DFT results

According to r2SCAN+rVV10, Rb<sub>2</sub>S<sub>2</sub>SeSi (C2/m) has a theoretical density of 3.10 g/cc, a decomposition energy ΔE<sub>d</sub> (compound minus competing phases) of 3 meV/atom and a cohesion energy of 3.82 eV per atom.